First-principles data

PBE0-D3(BJ)//ωB97X-D3(BJ) gives the Cl-loss channel forming SiH2I⁻ in DEA to gaseous SiH2ClI (remark: not checked against measurements) a thermochemical threshold at 0 K of 2.41 eV.

HSE06 ΔSCF on r2SCAN geometries gives an O atom (neighbours Ga at 1.83 Å (which has 4 O), Ga at 1.85 Å (4 O), In at 2.23 Å (6 O); 2.88 Å from the defect) at an O vacancy holding one H (charge +1; as H on metal; the missing O was bonded to 1 In, 1 Ga and 1 Zn; nearest metals In at 1.8 Å, Zn at 2.5 Å, Ga at 2.6 Å, In at 3.2 Å and Zn at 3.4 Å) in amorphous In-Ga-Zn-O (In:Ga:Zn = 1:1:4) (remark: not checked against measurements; a learned potential made the glass; without the cell's charged background, about 0.2 eV higher per unit of positive charge) an O 1s core-level binding energy shift relative to the O average in the defect-free film of 0.81 eV.

B3LYP-D4/C-PCM with no outer waters predicts that [Ta(HPO4)(OH)3(H2O)2](aq) (distorted octahedral, singlet, ligand bound by 1 phosphoryl O, protonated at phosphoryl O; ligand, in any protonation state: phosphate) has a bond distance d(O–H) for the H with the most positive atomic charge of 0.971 angstrom, a zero-point vibrational energy (ZPVE) of 303.7 kJ/mol and a Ta coordination number of 6.

r2SCAN+rVV10 gives wurtzite Ga0.75Sc0.25N with charge-compensating vacancies on 2.08% of cation sites and 2.08% of N sites (zero stress, single Ga35Sc12N47 SQS, homogeneous polarization switching via the nonpolar h-BN-like phase) a half the switched polarization along c of 112.5 μC/cm2, an average relative displacement of anions and cations on polarization reversal of 1.153 angstrom and an effective charge of an anion over its travel of -3.00 e.